* 57R-silicon carbide(10-14) slab (R3m), terminated by C (out of SiC$_{2}$) over half a plane of Si, C (out of Si$_{2}$C), Si, Si$_{3}$C$_{3}$ (out of Si$_{4}$C$_{4}$), C, SiC, Si (out of SiC), C (out of SiC) and Si and, on the other side, terminated by Si (out of SiC) over C (out of SiC), SiC (out of Si$_{4}$C$_{4}$), 2 Si (out of Si$_{2}$C), 2 C, Si, C, half a plane of Si, SiC (out of SiC$_{2}$) and C: r2SCAN surface energy γ̄ (mean of top and bottom surfaces) 3.73 J m-2, directionally averaged mean tensile surface stress f -0.8 N/m; vs measured: SiC (phase not stated): mean surface energy 2.8 J/m² (ceramic)
* tetragonal CuGa$_{2}$AsSe$_{2}$ (I-4m2), arsenic-on-selenium antisite defect (As$_{\mathrm{Se}}$): r²SCAN with HSE06 band edges (remark: further charges may be stable) acceptor ionization energy (0/−1) 0.47 eV, (0/−1) thermodynamic transition level below the conduction band edge 0.42 eV